Simulation summary

compound & space group & method & result \\
\hline
Ga1 Y2 Zn3 & Pmm2 & DFT-r2SCAN & elastic shear modulus 54.7 GPa; Young's modulus 133 GPa; Poisson's coefficient ν 0.21; mass per unit volume 6.13 g cm⁻³; B 75.5 GPa; universal anisotropy index (5G_V/G_R + K_V/K_R − 6) 0.40 \\
As1 Br2 Cd3 I1 & Pm & r2SCAN+rVV10 shifted to the HSE06 gap & theoretical absorption onset relative to the band gap 0.13 eV; absorption threshold for vertical transitions at α = 10 μm⁻¹ 2.96 eV; coefficient of direct absorption for 589 nm light 1.7 per μm; maximum theoretical PV efficiency for a 0.5-micrometer-thick absorber (direct absorption only) 23.7 % \\
C8H12BiCu2I5N4 & P-1 & r2SCAN+rVV10 shifted to the HSE06 gap & absorption threshold for vertical transitions at α = 1 μm⁻¹ 3.19 eV; theoretical absorption onset relative to the band gap 0.03 eV; absorption threshold for vertical transitions at α = 10 μm⁻¹ 3.23 eV; coefficient of direct absorption for 589 nm light 0.00 per μm; maximum theoretical PV efficiency for a 0.5-micrometer-thick absorber (direct absorption only) 2.8 % \\
Ti2TeSe3 & Pm & r2SCAN+rVV10 & 44 component of the elastic stiffness tensor in Voigt notation 13.1 GPa; 55 component of the elastic stiffness tensor in Voigt notation 12.0 GPa; 66 component of the elastic stiffness tensor in Voigt notation 39.7 GPa; 15 component of the elastic stiffness tensor in Voigt notation 3.6 GPa; 25 component of the elastic stiffness tensor in Voigt notation -3.8 GPa; 35 component of the elastic stiffness tensor in Voigt notation 0.1 GPa \\